Al3CoNiPtZr3 (P3), neutral Al-site vacancy (V_Al), supercell size: 27 atoms, reference: pure elements
functional: r2SCAN meta-GGA
formation energy: 2.99 eV

AgBaTe3V(100) surface (P21/m), d_slab = 7.8 Å
functional: HISS
ionization potential: 5.10 eV